GGA-PBEsol predicts that orthorhombic Nb1 Si6 W2 (space group Fmmm, No. 69) has an E$_f$ of -0.5 eV per atom.
GGA-PBEsol gives trigonal Al3 As2 Sb1 (space group P3m1, No. 156) an E$_f$ of -0.3 eV per atom.
PBEsol+D3(BJ) gives monoclinic Bi1 Ca1 Cl1 O2 (space group P2$_1$/m, No. 11) an E$_f$ of -2.2 eV per atom.
r²SCAN gives Mg5CdTe3Se3 (space group Pmm2) an E$_f$ of -1.1 eV per atom.
HSE predicts that InSnSb (space group P63mc) has an E$_f$ of 0.0 eV per atom.
HSE gives trigonal Nb1 S2 Se2 Sn1 (space group P$\bar{3}$m1, No. 164) (remark: doubtful: it includes the strain energy of another functional's geometry) an E$_f$ of -0.6 eV per atom.
GGA-PBEsol gives monoclinic Al1 In3 N4 (space group Pm, No. 6) an E$_f$ of -0.3 eV per atom.
DFT-LDA gives monoclinic Ca4 Ni1 Ru3 Zn2 (space group Cm, No. 8) (remark: doubtful: it includes the strain energy of another functional's geometry) an E$_f$ of -0.1 eV per atom.
r²SCAN gives orthorhombic Ge5 Se4 Te1 (space group Immm, No. 71) an E$_f$ of -0.1 eV per atom.
r²SCAN+SOC gives Cs2K2Cu3Ag (space group Pmm2) an E$_f$ of 0.3 eV per atom.
GGA-PBEsol gives rhombohedral Ge2 Nb1 O6 Ru1 (space group R3, No. 146) (remark: doubtful: it includes the strain energy of another functional's geometry) an E$_f$ of -1.6 eV per atom.
r²SCAN+SOC predicts that cubic C2 Si1 Sn1 Y6 (space group Fm$\bar{3}$m, No. 225) has an E$_f$ of -0.7 eV per atom.
HSE gives orthorhombic Al2 As2 In1 N1 (space group Imm2, No. 44) (remark: doubtful: it includes the strain energy of another functional's geometry) an E$_f$ of -0.5 eV per atom.
DFT-LDA predicts that rhombohedral C2 Nb1 Ti3 (space group R$\bar{3}$m, No. 166) has an E$_f$ of -0.7 eV per atom.
GGA-PBEsol gives tetragonal Au1 Ti1 Zr2 (space group P4$_2$/mmc, No. 131) an E$_f$ of -0.4 eV per atom.
HSE predicts that CaRuO4 (space group I41/a) has an E$_f$ of -1.6 eV per atom.
GGA-PBEsol gives tetragonal Al3 Cu4 Ga1 (space group P4/mmm, No. 123) an E$_f$ of -0.1 eV per atom.
WC predicts that trigonal Ba1 S3 Sn2 (space group P$\bar{3}$m1, No. 164) (remark: doubtful: it includes the strain energy of another functional's geometry) has an E$_f$ of -1.0 eV per atom.
SevenNet-l3i5 (machine-learned potential) gives orthorhombic Mg1 Pb2 S1 Se2 (space group Imm2, No. 44) an E$_f$ of -0.8 eV per atom.
HSE gives orthorhombic In1 N3 Sc2 (space group Cmcm, No. 63) an E$_f$ of -1.3 eV per atom.
BLYP gives tetragonal As1 B5 N2 P2 (space group I$\bar{4}$m2, No. 119) (remark: doubtful: it includes the strain energy of another functional's geometry) an E$_f$ of -0.2 eV per atom.
GGA-PBEsol predicts that monoclinic Al1 As3 Ga1 In2 P1 (space group Cm, No. 8) has an E$_f$ of -0.3 eV per atom.
HSE predicts that monoclinic In3 Sb2 Te6 Y1 (space group Cm, No. 8) has an E$_f$ of -0.5 eV per atom.
DFT-LDA predicts that trigonal Cu3 K1 Se2 (space group P$\bar{3}$m1, No. 164) has an E$_f$ of -0.4 eV per atom.
r²SCAN predicts that monoclinic yttrium digermanate (space group C2/m, No. 12) has an E$_f$ of -2.8 eV per atom.
HSE gives trigonal C2 Ta2 W1 Zr1 (space group P3m1, No. 156) (remark: doubtful: it includes the strain energy of another functional's geometry) an E$_f$ of -0.6 eV per atom.
MACE-MPA-0 (machine-learned potential) gives cubic Ag5 Y1 (space group F$\bar{4}$3m, No. 216) an E$_f$ of -0.2 eV per atom.
PET-MAD-S 1.6 (machine-learned potential) predicts that tetragonal Al2 S2 Te1 (space group I4$_1$md, No. 109) has an E$_f$ of -1.1 eV per atom.
MACE-MPA-0 (machine-learned potential) predicts that tetragonal Ca3 O7 Ti2 (space group I4/mmm, No. 139) has an E$_f$ of -3.2 eV per atom. When Ca3 O7 Ti2 (Cmc21) is measured, the formation enthalpy is -4004 kJ/mol (298 K).
PET-OMat-S (machine-learned potential) predicts that rhombohedral Br6 Cd1 Ge1 Li2 (space group R3, No. 146) has an E$_f$ of -1.2 eV per atom.
PBEsol+SOC gives tetragonal Ga1 Pt2 Sr1 Zn1 (space group I$\bar{4}$m2, No. 119) (remark: doubtful: it includes the strain energy of another functional's geometry) an E$_f$ of -0.7 eV per atom.
BEEF-vdW gives orthorhombic barium carbonate (space group Imm2, No. 44) an E$_f$ of -2.3 eV per atom. Experimentally, BaCO3 (witherite, Pnma) has a formation enthalpy of -1216.3 kJ/mol (298 K).